Task: estimate the r2SCAN+rVV10 result for HfO<sub>2</sub>, tetragonal, S.G. P42/nmc, cation sites 6.25% Sc and 6.25% Ta (cell and ions relaxed to zero stress, single Hf<sub>28</sub>Sc<sub>2</sub>Ta<sub>2</sub>O<sub>64</sub> SQS cell).
Answer: effective coordination of O atoms 3.2 and average bond distance of O to its bonded neighbors 2.123 angstrom